Simulation summary

DFT (PBEsol) run on Ni2Cu4Al9 in P-3m1, neutral Ni interstitial, 45-atom cell finished: D(E) averaged from about 0.4 eV below to about 0.4 eV above E_F = 0.234 states/eV per atom
DFT (PBEsol) run on ordered Sn0.125Ge0.875 in C2/m, no. 12, Bi dopant on a Sn site (Bi(Sn)), substituted fraction x = 1/4 finished: D(E) averaged from about 0.4 eV below to about 0.4 eV above E_F = 0.160 states/eV per atom
SevenNet-0 (machine-learned potential) run on (100) YZn2Ga2 surface in I4/mmm, no. 139, 12.1 Å thick film (remark: doubtful: the cells may differ in a second way, such as a distortion that only some of them made, so their differences needn't come from the stated change) finished: surface energy σ = 0.81 J/m^2
DFT (r2SCAN) run on PtPd2In in P4/mmm, no. 123, neutral missing In atom (v(In)), supercell of 32 atoms finished: D(E) averaged from about 0.4 eV below to about 0.4 eV above E_F = 0.821 states/eV per atom
PBEsol+DMFT run on Ni3InSnSe2 in R-3m, no. 166 finished: largest persistent d-electron local moment in the paramagnet = 0.059 μB, max. instantaneous d moment = 0.981 μB
PBE0-1/3 run on Mo3S4 in R-3, no. 148 finished: theoretical largest E_g near the Fermi energy = 0.723 eV; vs experimental value: band gap = 0 eV (Mo6PbS8 type, a metal, no gap)
DFT-LDA run on WMo2Ru3 in P-6m2, (11-20) surface, 6.9 Å film finished: D(E) averaged from about 0.2 eV below to about 0.2 eV above E_F = 1.171 states/eV per atom
SevenNet-0 (machine-learned potential) run on YTi2Co2 in I4/mmm, no. 139 (remark: doubtful: it relaxed to a cell whose proportions differ from the given one's by over 8%) finished: c44 = 35.18 GPa, Poisson's ratio (Voigt–Reuss–Hill average) = 0.390, polycrystalline longitudinal sound velocity = 5.273 km/s, v_t (polycrystal) = 2.240 km/s, Debye temperature from elastic constants = 294.0 K
DFT (r2SCAN) run on Hf4Zr2VSb2 in Amm2, no. 38 finished: mean atomic volume = 21.3 Å^3/atom
DFT (PBEsol) run on Ca2IrInN in P4/mmm, no. 123, Mn dopant on an Ir site (Mn(Ir)), substituted fraction x = 1/6 (remark: doubtful) finished: cell spin magnetic moment = 1.09 μB
DFT (r2SCAN) run on thortveitite-type indium germanate in C2/m, no. 12 finished: theoretical largest E_g near the Fermi energy = 2.681 eV, theoretical energy separation between the highest filled and lowest empty states = 2.681 eV; vs experimental value: band gap = 4.43 eV
SevenNet-0 (machine-learned potential) run on Sc2NiAl4Si2 in I4/mmm, no. 139 finished: G_VRH = 29.36 GPa, Young's modulus (Voigt–Reuss–Hill average) = 80.68 GPa, c11 = 147.7 GPa, c12 = 81.14 GPa, c13 = 91.59 GPa, c33 = 137.9 GPa
DFT (r2SCAN) run on ZrTi3Si4O16 in C2 (remark: doubtful) finished: m_e* = 4.95 mₑ
hybrid DFT (HSE06) run on MoIr2Rh in Cmcm, no. 63, Ni dopant on a Rh site (Ni(Rh)), substituted fraction x = 1/8 finished: D(E) averaged from about 0.4 eV below to about 0.4 eV above E_F = 0.540 states/eV per atom
LAK run on ordered In0.5Al0.5S in Pnma, no. 62 (remark: doubtful: it includes the strain energy of another functional's geometry) finished: formation energy per atom = -0.97 eV atom⁻¹
r2SCAN+D3(BJ) run on BiSeCl (bismuth selenochloride) in Pnma, no. 62 finished: mean atomic volume = 27.9 Å^3/atom